Simulation summary

Q: What does DFT-r2SCAN give for HfReSe3Te (space group Pm)?
A: The N(E) within ~0.4 eV of EF is 0.543 states/eV per atom.

Task: estimate the DFT-HSE06 result for CuZnS2O8 (space group C2/m) (+2.25% biaxial strain in the (001) plane).
Answer: calculated electronic band gap 3.07 eV

Q: What does DFT-HSE06 give for Ti2ScN (space group No. 160) (remark: doubtful: it includes the strain energy of another functional's geometry)?
A: The formation energy from the elements is -0.96 eV atom⁻¹.

Task: estimate the MACE-MPA-0 (machine-learned potential) result for Ba5YO6 (space group No. 12) (remark: without LO-TO splitting).
Answer: highest optical phonon frequency at Γ 331 cm⁻¹